ωB97X-D3(BJ) predicts that the gas-phase insertion Mo((CH3)3CN)2Cl2 + SiCl2 → Mo((CH3)3CN)2(SiCl3)Cl has a Mo···Cl distance for the cleaved bond in the product of 3.69 angstrom, a Mayer bond index for the cleaved Mo-Cl bond in the product of 0.06, a length of the newly formed Mo–Si bond in the product of 2.47 angstrom, a Mayer bond order of the new Mo-Si bond in the product of 0.90, a length of the newly formed Si–Cl bond in the product of 2.05 angstrom and a Mayer bond order of the new Si-Cl bond in the product of 1.16.

ωB97X-D3(BJ) gives the gas-phase MoO₂Cl₂ + Ga(CH₃)₃ ligand-exchange product complex before dissociation into MoO₂(CH₃)Cl and Ga(CH₃)₂Cl (S = 0) a r(Mo–Cl) of the scissile bond of 2.71 angstrom, a Mo-Cl MBO (bond broken on reaction) of 0.50, a r(Ga–C) of the scissile bond of 4.13 angstrom, a Ga-C MBO (bond broken on reaction) of 0.00, a distance between the Mo and C atoms that become bonded in the reaction of 2.10 angstrom and a Mayer bond index of the Mo-C bond that the reaction creates of 1.11.